Compound & Symmetry & Functional & Remark & Average volume per atom [A^3/atom] \\
\hline
Rh₄Ni₃Sn & No. 139 & r²SCAN & doubtful & 13.4 \\
Ta₃Au₂ & No. 139 & EAM (force field) & doubtful: it relaxed to a cell whose proportions differ from the given one's by over 8% & 18.2 \\
La2SbTe3 & P4/nmm & r²SCAN & - & 32.0 \\
MgHg₂Se₃ & No. 8 & r²SCAN & - & 28.4 \\
Zr₄GeC₂As & No. 187 & r²SCAN+D3(BJ) & - & 16.3 \\
Cu₂AlBS₄ & No. 5 & PBEsol & - & 15.9 \\
Ca₅MgS₆ & No. 12 & SevenNet-l3i5 (machine-learned potential) & - & 22.5 \\
Y4Ni3PdAs4 & Pmm2 & SevenNet-l3i5 (machine-learned potential) & - & 19.1 \\